Compound & Symmetry & Functional & Remark & ΔH_mix relative to CsIrS₂ (R3m) and RbIrS₂ (R3m) [meV/atom] \\
\hline
Ir₃RbCs₂S₆ & Cm, no. 8 & WC & doubtful: it includes the strain energy of another functional's geometry & 3.222 \\